Within ensemble Monte Carlo (on r2SCAN's valleys corrected by HSE06, with an input set by hand), Ba2ZnAs2 [Ibam] (bands: hse06, direction: fastest, kelvin: 300, field: 100, length: 50, screening: 0.0246) (remark: with an input chosen by hand) is found to have a μe along the field (Monte Carlo) of 100 cm2/V·s.

Within DFT-HSE06, Hf6PtC4 [C2/m] is found to have an atomic volume of 15.4 Å^3/atom.

Within DFT-r2SCAN, BaSrLuBiO6 [Pc] is found to have a maximum thickness-extensional electromechanical coupling k_t² of 0.4 %, a maximum longitudinal piezoelectric strain coefficient of 2.8 pC/N, a piezoelectric coefficient e33 along the direction of its maximum of 0.41 C/m², a max. clamped-film piezoelectric constant e31,f of 0.37 C/m², a largest g33 over all crystal orientations of 16.4 mV m/N and a max. harvester FoM e31,f²/ε of 0.8 GPa.

Within r2SCAN+rVV10, Ba4O3 [R-3m] is found to have an E_form of -2.38 eV atom⁻¹.